First-principles data

The reaction Mo(CO)6 → Mo(CO)5* + CO at a full inhibitor layer of benzotriazole (bound by benzotriazole + OH* → C6H4N3* + H2O; 3.6 per nm²), less one molecule per cell, on a-Al2O3 (7.2 OH/nm²) (lateral cell area 1.11 nm², under 10 Pa of gas) was studied in transition-state theory on r²SCAN+rVV10 (remark: not checked against measurements; one patch of a glass that a learned potential made; the slab has a lower form; with estimated vibrations), where its log10 of the net rate per site in s⁻¹, ignoring competing reactions (150 °C) equals -9.7, its log10 of the net rate per site in s⁻¹, ignoring competing reactions (250 °C) equals -8.0 and its log10 of the net rate per site in s⁻¹, ignoring competing reactions (350 °C) equals -6.8.
Within r²SCAN+rVV10, Cu_4 cluster on the clean AlN(10-10) surface (most favorable stacked or standing-up configuration) is found to have a shortest Cu-Cu distance within the cluster of 2.30 Å, a shortest distance to a surface N atom of 1.87 Å, a net Bader charge on the cluster of -0.22 e, a net Hirshfeld spin moment on the cluster of 0.0 μB and an adhesion energy against the free cluster frozen in this shape (positive if bound) of 5.87 eV.